Within DFT (r2SCAN), Sn substituting for Sb (site 2 of 4) in Al7As4GaSb4 [#160] (1-in-12 replacement) is found to have a substitution energy E_sub of 0.95 eV.
Sn substituting for P in BCs3P2 [#15] (1-in-8 replacement) was studied in DFT-PBEsol, where its substitution energy E_sub equals 2.17 eV.
Sn substituting for Ga in GaScTa [#129] (1-in-8 replacement) was studied in PET-OMat-S (machine-learned potential), where its substitution energy E_sub equals -0.06 eV.
Within rev-vdW-DF2, Cd substituting for Ge in GeS2 [#137] (1-in-8 replacement) (remark: doubtful) is found to have a substitution energy E_sub of 1.53 eV.
Zr substituting for Ti (site 3 of 4) in CN7Nb3Ti5 [#8] (1-in-10 replacement) was studied in DFT (r2SCAN), where its substitution energy E_sub equals 0.18 eV.
N substituting for O in Lu2O3 [#167] (1-in-18 replacement) was studied in DFT (r2SCAN), where its substitution energy E_sub equals 5.54 eV.
Within DFT-PBEsol, Pt substituting for Si in beta-O7Si2Y2 (1-in-6 replacement) is found to have a substitution energy E_sub of 10.24 eV.
Br substituting for S in Be2SSe [I-42d] (1 in 8) was studied in DFT (LDA) (remark: doubtful: it includes the strain energy of another functional's geometry), where its substitution energy E_sub equals 2.47 eV.
Within hybrid DFT (HSE06), Hg substituting for Ag in AgNO3 [R-3c] (1 in 6) (remark: doubtful: it includes the strain energy of another functional's geometry) is found to have a substitution energy E_sub of 1.03 eV.
As substituting for P (site 2 of 2) in O8P2W [#12] (1-in-8 replacement) was studied in r²SCAN+rVV10 (remark: doubtful), where its substitution energy E_sub equals 4.16 eV.
Te substituting for At (22-fold site) in AtBaH2 [#8] (1-in-8 replacement) was studied in DFT (r2SCAN) (remark: doubtful), where its substitution energy E_sub equals 2.16 eV.
Within r²SCAN+SOC, Zr substituting for Nb in Nb2SnTi [#131] (1-in-16 replacement) (remark: doubtful: it includes the strain energy of another functional's geometry) is found to have a substitution energy E_sub of -0.06 eV.
Within PET-MAD-S 1.6 (machine-learned potential), Pb substituting for In (next to 4 Ga and 8 In) in In6GaBi [P4/mmm] (1 in 24) is found to have a substitution energy E_sub of 0.13 eV.
Fe substituting for Mn in MnNNi2Pt [#123] (1-in-8 replacement) was studied in SevenNet-0 (machine-learned potential), where its substitution energy E_sub equals 0.74 eV.
S substituting for As in Al2AsInP2 [#186] (1-in-8 replacement) was studied in DFT (r2SCAN) (remark: doubtful), where its substitution energy E_sub equals -0.06 eV.
Pb substituting for In (next to 2 P and 2 Sb) in AsIn5P2Sb2 [#119] (1-in-25 replacement) was studied in PET-OMAD-S (machine-learned potential), where its substitution energy E_sub equals 0.98 eV.
Sn substituting for Al (site 2 of 5) in Ti2NbAl9 [C2/m] (1 in 27) was studied in DFT (LDA) (remark: doubtful: it includes the strain energy of another functional's geometry), where its substitution energy E_sub equals 0.29 eV.
Within DFT-PBEsol, Sb substituting for Cd (next to 3 S and 1 Te) in Cd2S3Te3Zn4 [#156] (1-in-8 replacement) is found to have a substitution energy E_sub of 2.37 eV.
Br substituting for Se (next to 3 W) in S2Se2TaW [#160] (1-in-8 replacement) was studied in DFT (r2SCAN) (remark: doubtful: it includes the strain energy of another functional's geometry), where its substitution energy E_sub equals 1.02 eV.
Within SevenNet-l3i5 (machine-learned potential), In substituting for Mg (14-fold site) in AlMg5Pd [#123] (1-in-20 replacement) is found to have a substitution energy E_sub of 0.05 eV.
Within N12, Hf substituting for Zr (site 1 of 3) in C7TiZr6 [#12] (1-in-18 replacement) (remark: doubtful: it includes the strain energy of another functional's geometry) is found to have a substitution energy E_sub of -0.23 eV.
Cd substituting for In (site 4 of 5) in As7Ga2In5 [#8] (1-in-15 replacement) was studied in vdW-DF3-opt2 (remark: doubtful: it includes the strain energy of another functional's geometry), where its substitution energy E_sub equals 0.71 eV.
Te substituting for Ge in chalcopyrite GeP2Zn (1-in-8 replacement) was studied in DFT-PBEsol, where its substitution energy E_sub equals 2.61 eV.
Au substituting for Pt (next to 3 Ca, 4 Pt, 3 Sn and 1 Y) in CaPt4Sn2Y [#187] (1-in-16 replacement) was studied in hybrid DFT (HSE06), where its substitution energy E_sub equals 0.55 eV.
Within MACE-MPA-0 (machine-learned potential), Mo substituting for Zn in wurtzite SeZn [#186] (1-in-18 replacement) is found to have a substitution energy E_sub of 3.17 eV.
Ru substituting for Hf in rock-salt CHf (1-in-16 replacement) was studied in MACE-MPA-0 (machine-learned potential), where its substitution energy E_sub equals 4.12 eV.
Ge substituting for In in Bi2Te3-type In2Te3 [R-3m] (1 in 14) was studied in DFT (LDA) (remark: doubtful: it includes the strain energy of another functional's geometry), where its substitution energy E_sub equals 0.63 eV.
Within r²SCAN+SOC, Zn substituting for Ge (next to 3 Hf and 6 Rh) in GeHfRh [#157] (1-in-9 replacement) is found to have a substitution energy E_sub of 0.56 eV.
Within OFR2, Sb substituting for Se (site 9 of 9) in MoSSe9Ta4 [#8] (1-in-27 replacement) (remark: doubtful: it includes the strain energy of another functional's geometry) is found to have a substitution energy E_sub of 1.94 eV.
Within DFT (r2SCAN), Zr on a lattice site in rhombohedral Sb (1-in-54 replacement) is found to have a substitution energy E_sub of 0.43 eV.
Within hybrid DFT (HSE06), Sn substituting for Si in akimotoite (MgSiO3) [R-3] (1 in 14) (remark: doubtful: the cell isn't fully relaxed) is found to have a substitution energy E_sub of 4.56 eV.
Within DFT-PBEsol, W substituting for Nb in N3NbTa2 [#174] (1-in-6 replacement) is found to have a substitution energy E_sub of 2.49 eV.